Computed values

brezinaite (Cr3S4) (#12), (0 0 1) face, 16.2 Å thick; PW91; density of states N(E) averaged over approximately E_F ± 0.2 eV: 0.325 states/eV per atom; spin polarisation near the Fermi level: 53.61 %; max. atomic spin moment m_s: 3.480 Bohr magnetons
In (Im-3m), (001) surface, 5.7 Å film; r2SCAN meta-GGA (remark: doubtful); density of states N(E) averaged over approximately E_F ± 0.2 eV: 0.562 states/eV per atom
InAlNSb (R3m); DFT (PBE); density of states N(E) averaged over approximately E_F ± 0.2 eV: 0.234 states/eV per atom; shear modulus (VRH average): 22.15 GPa; VRH-averaged elastic modulus E: 59.29 GPa; single-crystal elastic constant C11: 88.03 GPa; single-crystal elastic constant C12: 47.17 GPa; single-crystal elastic constant C13: 39.72 GPa
NbTaS2Se2 (#12); DFT (PBE); density of states N(E) averaged over approximately E_F ± 0.2 eV: 0.516 states/eV per atom
FeMo2, (001) surface slab, parent-cubic {110} orientation, thickness of about 13 Å, with replacement of the outermost molybdenum by rhenium; PW91; density of states N(E) averaged over approximately E_F ± 0.2 eV: 1.010 states/eV per atom; spin polarisation near the Fermi level: -2.05 %; max. atomic spin moment m_s: 2.225 Bohr magnetons
Sn2Ni3Cu (#71), (0 0 1) face, 19.1 Å thick; DFT (PBEsol); density of states N(E) averaged over approximately E_F ± 0.2 eV: 0.686 states/eV per atom
2H-LaBr2 (P63/mmc), sheet, 1 layer; PBE+D3(BJ); density of states N(E) averaged over approximately E_F ± 0.2 eV: 1.460 states/eV per atom
Ru2PtNi (Pmmm); r2SCAN meta-GGA; density of states N(E) averaged over approximately E_F ± 0.2 eV: 1.359 states/eV per atom; Fermi-surface average of v_F: 3.108 10⁵ m/s
NiPtGeSi (#31); DFT (PBE); density of states N(E) averaged over approximately E_F ± 0.2 eV: 0.315 states/eV per atom
MnYAs2 (#129), (1 0 0) face, 7.7 Å thick; RPBE; density of states N(E) averaged over approximately E_F ± 0.2 eV: 0.542 states/eV per atom; spin polarisation near the Fermi level: 3.42 %; max. atomic spin moment m_s: 2.947 Bohr magnetons
In4AgNi (#97); DFT (PBEsol); density of states N(E) averaged over approximately E_F ± 0.2 eV: 0.483 states/eV per atom
NbTiSi4 (#22), (1 1 0) face, 6.3 Å thick; DFT (PBE); density of states N(E) averaged over approximately E_F ± 0.2 eV: 0.624 states/eV per atom